Within r2SCAN shifted to the HSE06 gap, tetragonal GaO₆SbZr [P4₂nm, #102] is found to have a long-wavelength limit of the optical refractive index n∞ of 1.98, a clamped-ion dielectric permittivity ε(∞) of 3.92, a real part of the complex refractive index at 589 nm of 2.02, a long-wavelength Δn of 0.104, a birefringence (λ = 589 nm) of 0.108 and a νd of 40. Pu(PO4)F [Pnma] was studied in r2SCAN shifted to the HSE06 gap, where its long-wavelength limit of the optical refractive index n∞ equals 1.85, its clamped-ion dielectric permittivity ε(∞) equals 3.42, its real part of the complex refractive index at 589 nm equals 1.91, its long-wavelength Δn equals 0.098, its birefringence (λ = 589 nm) equals 0.123 and its νd equals 14. Within r2SCAN shifted to the HSE06 gap, monoclinic Bi₂CoHf₂Rh [Pm, #6] is found to have a long-wavelength limit of the optical refractive index n∞ of 4.20, a clamped-ion dielectric permittivity ε(∞) of 17.6, a real part of the complex refractive index at 589 nm of 5.37, a long-wavelength Δn of 0.007, a birefringence (λ = 589 nm) of 0.076 and a lowest photon energy with direct absorption coefficient α_dir ≥ 1 μm⁻¹ of 1.15 eV. Within r2SCAN+U shifted to the HSE06 gap, orthorhombic AgCrF₈Li₂ [Cmmm, #65] is found to have a long-wavelength limit of the optical refractive index n∞ of 1.71, a clamped-ion dielectric permittivity ε(∞) of 2.93, a real part of the complex refractive index at 589 nm of 1.79, a long-wavelength Δn of 0.323, a birefringence (λ = 589 nm) of 0.443 and a lowest photon energy with direct absorption coefficient α_dir ≥ 1 μm⁻¹ of 3.06 eV. tetragonal AlGaTe₄Zn [I4̄, #82] was studied in r2SCAN+rVV10 shifted to the HSE06 gap, where its long-wavelength limit of the optical refractive index n∞ equals 2.85, its clamped-ion dielectric permittivity ε(∞) equals 8.11, its real part of the complex refractive index at 589 nm equals 3.27, its long-wavelength Δn equals 0.018, its birefringence (λ = 589 nm) equals 0.058 and its lowest photon energy with direct absorption coefficient α_dir ≥ 1 μm⁻¹ equals 2.12 eV. triclinic C₈H₁₂F₆N₄O₆S₂Zn [P1̄, #2] was studied in r2SCAN+rVV10 shifted to the HSE06 gap, where its long-wavelength limit of the optical refractive index n∞ equals 1.55, its clamped-ion dielectric permittivity ε(∞) equals 2.41, its real part of the complex refractive index at 589 nm equals 1.57, its long-wavelength Δn equals 0.107, its birefringence (λ = 589 nm) equals 0.114 and its νd equals 61. Within r2SCAN shifted to the HSE06 gap, K2SnF6 [P42/mnm] is found to have a long-wavelength limit of the optical refractive index n∞ of 1.36, a clamped-ion dielectric permittivity ε(∞) of 1.85, a real part of the complex refractive index at 589 nm of 1.36, a long-wavelength Δn of 0.010, a birefringence (λ = 589 nm) of 0.010 and a νd of 94. Within r2SCAN+U shifted to the HSE06 gap, orthorhombic Fe₂O₈OsSc [Cmmm, #65] is found to have a long-wavelength limit of the optical refractive index n∞ of 3.04, a clamped-ion dielectric permittivity ε(∞) of 9.25, a real part of the complex refractive index at 589 nm of 3.30, a long-wavelength Δn of 0.491, a birefringence (λ = 589 nm) of 0.215 and a lowest photon energy with direct absorption coefficient α_dir ≥ 1 μm⁻¹ of 1.44 eV.